DFT (r2SCAN) gives Pt5Zn in No. 123 an electronic density of states near the Fermi level (within about 0.2 eV) of 1.175 states/eV per atom, a Hill shear modulus of 60.67 GPa, a Young's modulus (Voigt–Reuss–Hill average) of 168.1 GPa, a stiffness matrix element C11 of 382.4 GPa, a stiffness matrix element C12 of 154.5 GPa and a stiffness matrix element C13 of 208.3 GPa.